Simulation summary

DFT-PBEsol gives pyrochlore bismuth stannate ((001) in-plane biaxial strain of +4.5%) an electron effective mass of 0.39 electron masses.
revTPSS gives Ba2ZrTiO6 (space group P4/mmm) (+3% uniaxial strain along [110], other dimensions held) an electron effective mass of 0.71 electron masses.